Compound, Space group, Case, Theory, Result
Sc3In2GaN6, "P-3m1, no. 164", -, DFT (r2SCAN), "lowest zone-centre optic mode frequency (negative when imaginary) 72.24 cm-1; κl,avg (300 K) 6.490 W m⁻¹ K⁻¹; in-plane (⊥ c) lattice thermal conductivity at 300 K 7.513 W m⁻¹ K⁻¹; κL,c(300 K) 4.443 W m⁻¹ K⁻¹; Tr(κL)/3 at 300 K with zero isotopic mass variance 6.502 W m⁻¹ K⁻¹"
Ga3AlNP3, "Pmm2, no. 25", -, PET-MAD-S 1.6 (machine-learned potential), lowest zone-centre optic mode frequency (negative when imaginary) 92.73 cm-1
Sn7Ge3PbSi, "P3m1, no. 156", -, PET-OMat-S (machine-learned potential), lowest zone-centre optic mode frequency (negative when imaginary) 23.48 cm-1
MoSi2, "P4/mmm, no. 123", using the FeSi2 cell parameters, DFT (r2SCAN), lowest zone-centre optic mode frequency (negative when imaginary) 235.1 cm-1